First-principles data

Within r2SCAN+rVV10, scandium indium selenide (ScInSe3) [Cmc2_1] is found to have a minimum energy spacing between the highest and second-highest valence bands near the band edge of 0.15 eV, a smallest principal effective mass of holes of 0.27 m0, a maximum eigenvalue of the hole effective-mass tensor of 2.04 m0, an absolute VBM offset between spin channels of 0.00 eV and a vertical energy spacing from the valence band edge to the next band below of 0.23 eV.
Within r2SCAN, lutetium scandium oxide (LuScO3) [P6_3cm] is found to have a minimum energy spacing between the highest and second-highest valence bands near the band edge of 0.03 eV, a smallest principal effective mass of holes of 2.31 m0, a maximum eigenvalue of the hole effective-mass tensor of 5.79 m0, an absolute VBM offset between spin channels of 0.00 eV and a vertical energy spacing from the valence band edge to the next band below of 0.11 eV.
rutile SnO2 was studied in r2SCAN, where its minimum energy spacing between the highest and second-highest valence bands near the band edge equals 0.63 eV, its smallest principal effective mass of holes equals 1.45 m0, its maximum eigenvalue of the hole effective-mass tensor equals 1.95 m0, its absolute VBM offset between spin channels equals 0.00 eV and its vertical energy spacing from the valence band edge to the next band below equals 0.77 eV.